Calculated properties

At the r2SCAN+rVV10 level, Sn3ZrS7Te (No. 156) shows a density of 4.576 g/cm³, a mean distance to the nearest neighbour of 2.608 Å, a lattice constant a of 3.712 Å, a lattice constant c of 24.31 Å and a mean distance from the Zr site to its 6 nearest neighbours of 2.574 Å.
At the DFT-r2SCAN level, Ga6NSb5 (No. 156) shows a density of 5.533 g/cm³, a mean distance to the nearest neighbour of 2.480 Å, a lattice constant a of 4.198 Å, a lattice constant c of 20.48 Å and a mean distance from the Sb site to its 4 nearest neighbours of 2.621 Å.
According to DFT-r2SCAN, Ga2Pd2RhIrHf2 (No. 115) has a density of 13.16 g/cm³, a mean distance to the nearest neighbour of 2.737 Å, a lattice constant a of 4.429 Å, a lattice constant c of 6.457 Å and a mean distance from the Pd site to its 8 nearest neighbours of 2.741 Å.
At the DFT-PBEsol level, B20 MnSi (No. 198) (ε_biax = -1% in the (110) plane) shows a density of 6.207 g/cm³, a mean distance to the nearest neighbour of 2.258 Å, a shortest distance from Si to its first shell of neighbours of 2.250 Å, a longest distance from Si to its first shell of neighbours of 2.786 Å and a strain normal to the (110) plane of 0.576 %. Experiment gives unstrained MnSi (P213) a density of 5.9 g/cm³ (given as specific gravity).
At the DFT-r2SCAN level, AlRbP (No. 12) shows a density of 3.067 g/cm³, a mean distance to the nearest neighbour of 2.697 Å, a lattice constant a of 10.71 Å, a lattice constant b of 3.961 Å, a lattice constant c of 8.432 Å and a β of the conventional cell of 119.7 °.
According to DFT-r2SCAN, Al8AsPS4 (No. 38) has a density of 2.607 g/cm³, a mean distance to the nearest neighbour of 2.378 Å, a lattice constant a of 13.38 Å, a lattice constant b of 3.485 Å, a lattice constant c of 12.29 Å and a mean distance from the Al site to its first shell of neighbours of 2.609 Å.
At the DFT-r2SCAN level, Ru3Fe (No. 139) (remark: not the ground state) shows a density of 11.28 g/cm³, a mean distance to the nearest neighbour of 2.634 Å, a lattice constant a of 3.725 Å, a lattice constant c of 7.617 Å and a mean distance from the Ru site to its 12 nearest neighbours of 2.654 Å.
At the DFT-r2SCAN level, InMnOSe (P4/nmm) shows a density of 5.211 g/cm³, a mean distance to the nearest neighbour of 2.375 Å, a lattice constant a of 4.054 Å, a lattice constant c of 10.27 Å and a mean distance from the In site to its 8 nearest neighbours of 2.936 Å.
According to DFT-r2SCAN, Co2B (No. 70) has a density of 8.284 g/cm³, a mean distance to the nearest neighbour of 2.103 Å, a lattice constant a of 4.073 Å, a lattice constant b of 7.212 Å, a lattice constant c of 14.05 Å and a shortest distance from Co to another atom of 2.117 Å. Measurements on Co2B (I4/mcm) find a density of 8100 kg/m³.
At the DFT-HSE06 level, TlPbIBr2 (Cmc21) shows a density of 6.041 g/cm³, a mean distance to the nearest neighbour of 3.118 Å, a lattice constant a of 4.544 Å, a lattice constant b of 15.09 Å, a lattice constant c of 11.20 Å and a mean distance from the Tl site to its 8 nearest neighbours of 3.593 Å.
At the DFT-PBEsol level, CdPdZrMg (No. 216) shows a density of 7.536 g/cm³, a mean distance to the nearest neighbour of 2.882 Å, a lattice constant a of 6.655 Å and a mean distance from the Cd site to its 8 nearest neighbours of 2.882 Å.
At the DFT-HSE06 level, GaAl2Sc2N5 (No. 166) shows a density of 4.870 g/cm³, a mean distance to the nearest neighbour of 2.111 Å, a lattice constant a of 3.025 Å, a lattice constant c of 36.61 Å and a mean distance from the Al site to its 6 nearest neighbours of 2.087 Å.
According to DFT-r2SCAN, Fe4C2AsSe (P-6m2) has a density of 7.290 g/cm³, a mean distance to the nearest neighbour of 2.126 Å, a lattice constant a of 3.079 Å, a lattice constant c of 11.14 Å and a mean distance from the Fe site to its 3 nearest neighbours of 2.001 Å.
At the DFT-HSE06 level, Bi2Ba5OSe (No. 123) shows a density of 5.838 g/cm³, a mean distance to the nearest neighbour of 3.138 Å, a lattice constant a of 5.199 Å, a lattice constant c of 12.62 Å and a mean distance from the Se site to its 6 nearest neighbours of 3.498 Å.
According to DFT-r2SCAN, Nb (Pm-3n) has a density of 8.335 g/cm³, a mean distance to the nearest neighbour of 2.723 Å, a lattice constant a of 5.291 Å and a mean distance from the Nb site to its first shell of neighbours of 3.048 Å. In the lab, Nb (Im-3m) shows a density of 8.57 g/cm³ (at STP).
According to DFT-HSE06, CdAgCuSiSe2Te2 (No. 39) has a density of 5.565 g/cm³, a mean distance to the nearest neighbour of 2.478 Å, a lattice constant a of 8.501 Å, a lattice constant b of 8.611 Å and a lattice constant c of 11.82 Å.
At the DFT-r2SCAN level, Ga2PbPt2 (No. 194) shows a density of 12.61 g/cm³, a mean distance to the nearest neighbour of 2.602 Å, a lattice constant a of 4.106 Å, a lattice constant c of 13.29 Å and a mean distance from the Ga site to its 4 nearest neighbours of 2.550 Å.
At the DFT-HSE06 level, InHF2 (P63/mmc) shows a density of 3.228 g/cm³, a mean distance to the nearest neighbour of 1.555 Å, a lattice constant a of 4.329 Å, a lattice constant c of 9.752 Å and a mean distance from the In site to its 6 nearest neighbours of 2.819 Å.
According to DFT-r2SCAN, Pt6CrTa (No. 187) has a density of 19.07 g/cm³, a lattice constant c of 4.557 Å and a mean distance from the Ta site to its 12 nearest neighbours of 2.785 Å.
According to r2SCAN+D3(BJ), SnMoZrS6 (No. 8) has a density of 4.351 g/cm³, a mean distance to the nearest neighbour of 2.478 Å, a lattice constant a of 13.12 Å, a lattice constant b of 3.516 Å, a lattice constant c of 8.512 Å and a β of the conventional cell of 104.4 °.
At the DFT-PBEsol level, AuIF6 (R-3) shows a density of 4.312 g/cm³ and a shortest distance from Au to another atom of 2.367 Å.
At the DFT-PBEsol level, PbHgSSe (No. 10) (P = 3 GPa) shows a density of 9.271 g/cm³, a mean distance to the nearest neighbour of 2.784 Å, a shortest distance from Se to its first shell of neighbours of 2.712 Å and a longest distance from Se to its first shell of neighbours of 2.712 Å.
According to DFT-PBEsol, Ca2Co3Cd (R-3m) has a density of 6.050 g/cm³, a mean distance to the nearest neighbour of 2.720 Å, a lattice constant a of 5.097 Å, a lattice constant c of 13.52 Å and a mean distance from the Cd site to its 12 nearest neighbours of 2.857 Å.
At the DFT-PBEsol level, FeRe (No. 12) shows a density of 16.32 g/cm³, a mean distance to the nearest neighbour of 2.530 Å, a lattice constant a of 9.387 Å, a lattice constant b of 2.625 Å, a lattice constant c of 4.477 Å and a β of the conventional cell of 116.8 °.